NbPd14Ag in P4/mmm, Fe substituting for Pd (site 1 of 5), 1 in 28 by PET-OMat-S (machine-learned potential) -> substitutional energy -0.5 eV
rock-salt ScN in Fm-3m, Re substituting for Sc, 1 in 16 by PBEsol -> substitutional energy 3.9 eV
M'-yttrium orthotantalate, Cu dopant on a Ta site, substitution level 1/4 by optB88-vdW (remark: doubtful: it includes the strain energy of another functional's geometry) -> substitutional energy 12.2 eV
SrPd4Ag in F-43m, Ba dopant on a Sr site, substitution level 1/4 by r2SCAN+SOC -> substitutional energy 0.5 eV
TiS2 in I41/amd, Pd substituting for Ti, 1 in 8 by r2SCAN -> substitutional energy 4.2 eV
Sr2SeBr2, Te dopant on a Br site in a sheet, substitution level 1/14 by LDA (remark: doubtful: it includes the strain energy of another functional's geometry) -> substitutional energy 3.7 eV
Ca2Zn3Ga4Si in C222, In dopant on a Ga site (site 2 of 3), substitution level 1/12 by PBEsol -> substitutional energy 0.3 eV
Sr2PdSn3 in Fmmm, Li substituting for Pd, 1 in 4 by HSE06 -> substitutional energy 0.7 eV
Hf2Ge in I4/mcm, Cu dopant on a Ge site, substitution level 1/8 by SevenNet-l3i5 (machine-learned potential) -> substitutional energy 1.5 eV
Nb2Tl5S4Cl9 in Immm, Cd dopant on a Tl site (6-fold site), substitution level 1/10 by HSE06 (remark: doubtful: it includes the strain energy of another functional's geometry) -> substitutional energy 1.5 eV
scheelite-type potassium tetraoxoruthenate(VII), Sr dopant on a K site, substitution level 1/4 by PET-OMat-S (machine-learned potential) -> substitutional energy -2.6 eV
Fe8Al in I4/mmm, Pt dopant on a Fe site (next to 1 Al and 13 Fe), substitution level 1/24 by r2SCAN -> substitutional energy -0.8 eV